With optPBE-vdW, we obtain for Mg<sub>2</sub>S<sub>4</sub>Zr (C2/m) (remark: doubtful) a CBM effective mass of 0.77 m₀.
Calculations on BiHgOTe (Cmme) (at 1.5 GPa) with hybrid DFT (HSE06) yield a DOS within ~0.2 eV of E<sub>F</sub> of 0.527 states/eV per atom.
Calculations on Ag<sub>2</sub>BaCaCd<sub>2</sub> (P-3m1) with DFT (PBEsol) yield a single-crystal elastic constant C33 of 42.72 GPa, a single-crystal elastic constant C44 of 12.37 GPa, an isotropically averaged Drude plasma energy of 4.317 eV, an in-plane Drude plasma frequency of 4.847 eV, an orientationally averaged ρλ figure of merit of 15.76 10⁻¹⁶ Ω m² and a ρ<sub>0λ</sub> within the basal plane of 13.04 10⁻¹⁶ Ω m².
With PET-OMat-S (machine-learned potential), we obtain for HfTaRh6 (P4/mmm) a VRH shear modulus G of 133.5 GPa, an E<sub>Hill</sub> of 337.6 GPa, a single-crystal elastic constant C11 of 438.2 GPa, a single-crystal elastic constant C12 of 98.84 GPa, a single-crystal elastic constant C13 of 178.3 GPa and a single-crystal elastic constant C33 of 366.8 GPa.
Calculations on CaClCsI<sub>3</sub>Rb (Imm2) with MS-B86bl yield a theoretical E<sub>g</sub>^dir of 4.701 eV.
With hybrid DFT (HSE06), we obtain for BaN<sub>8</sub>OSi<sub>6</sub> (Imm2) (ε<sub>biax</sub> = -3.6% in the (001) plane) a theoretical E<sub>gap</sub> of 5.6 eV.
With DFT (r2SCAN), we obtain for Al4P3As (P-4m2) (+1.6% uniaxial strain along [100]) (remark: without LO-TO splitting) an ω<sub>max</sub>(Γ) of 463 cm⁻¹.
With DFT (r2SCAN), we obtain for tungsten dinitride (P-6m2) (ε<sub>biax</sub> = -1.2% in the (10-10) plane) a ΔE vs. the undeformed cell of 7.890 meV atom⁻¹ and an average of the two in-plane principal stresses (tension taken as positive) of -11.26 GPa.
With DFT (PBEsol), we obtain for AgCoCuTi (P4mm) a single-crystal elastic constant C13 of 136.6 GPa, a single-crystal elastic constant C33 of 163.2 GPa, a single-crystal elastic constant C44 of 69.94 GPa, an isotropically averaged Drude plasma energy of 3.703 eV, an in-plane Drude plasma frequency of 4.034 eV and a c-axis Drude plasma frequency of 2.932 eV.
With PET-OMAD-S (machine-learned potential), we obtain for GeHfO<sub>8</sub>Pb<sub>2</sub> (Cmm2) a VRH shear modulus G of 71.27 GPa, an E<sub>Hill</sub> of 187.7 GPa, a Voigt-Reuss-Hill Poisson ratio ν<sub>VRH</sub> of 0.317, a speed of sound (longitudinal, polycrystalline) of 5.485 km/s, a transverse elastic wave velocity in the polycrystal of 2.842 km/s and a Debye temperature from elastic wave velocities of 408.7 K.
With r²SCANh, we obtain for Rb2ZnO2 (Ibam) a theoretical E<sub>gap</sub> of 3.4 eV.
Calculations on HfSiW (Pnma) with PET-OMAD-S (machine-learned potential) yield a formation energy per atom of -0.7 eV atom⁻¹.
With DFT (PBEsol), we obtain for CuPtY<sub>2</sub> (P4/mmm) an orientationally averaged ρλ figure of merit of 9.525 10⁻¹⁶ Ω m², a ρ<sub>0λ</sub> within the basal plane of 9.956 10⁻¹⁶ Ω m², a ρλ along the c-axis of 8.766 10⁻¹⁶ Ω m², a Voigt-Reuss-Hill Poisson ratio ν<sub>VRH</sub> of 0.329, a speed of sound (longitudinal, polycrystalline) of 4.138 km/s and a transverse elastic wave velocity in the polycrystal of 2.088 km/s.
Calculations on AgMnO<sub>2</sub> (C2/m) (ε<sub>biax</sub> = -1% in the (100) plane) with hybrid DFT (HSE06) (remark: not the ground state) yield a volume per atom of 13 Å³/atom.
With vdW-DF2, we obtain for hafnium(IV) sulfide (R-3m) a volume per atom of 25 Å³/atom.
With MACE-MPA-0 (machine-learned potential), we obtain for HgPb<sub>2</sub>Se<sub>6</sub>Sn<sub>3</sub> (C2/m) a VRH shear modulus G of 14.59 GPa, an E<sub>Hill</sub> of 36.72 GPa, a Voigt-Reuss-Hill Poisson ratio ν<sub>VRH</sub> of 0.258, a speed of sound (longitudinal, polycrystalline) of 2.534 km/s, a transverse elastic wave velocity in the polycrystal of 1.447 km/s and a Debye temperature from elastic wave velocities of 156.4 K.
With DFT (LDA), we obtain for CsIrSe2 (P63/mmc) (on the lattice of CsIrS2) a theoretical E<sub>gap</sub> of 0.9 eV.
Calculations on CdHg<sub>2</sub>Se<sub>6</sub>Zn<sub>3</sub> (P1) with Stillinger-Weber (force field) yield a volume per atom of 25 Å³/atom.
Calculations on AlNaP<sub>2</sub>S<sub>6</sub> (C2) with HSE06+D3 yield a maximum zone-centre phonon frequency ω<sub>max</sub> of the modelled cell of 588.2 cm⁻¹.
Calculations on AlInO<sub>7</sub>Si<sub>2</sub> (C2) with r²SCAN+D4 yield a formation energy per atom of -2.9 eV atom⁻¹.
With rVV10, we obtain for Br<sub>3</sub>Cl<sub>3</sub>Na<sub>2</sub>Th (P31m) (remark: doubtful) a CBM effective mass of 9.06 m₀.
Calculations on ZnCd2Al2Te6 (P1) with PET-MAD-S 1.6 (machine-learned potential) yield a bulk modulus K of 31 GPa.
With hybrid DFT (HSE06), we obtain for TaNbP2O10 (Amm2) a CBM effective mass of 1.99 m₀.
Calculations on AsCdSeY (R3m) with DFT (r2SCAN) yield a CBM effective mass of 0.19 m₀.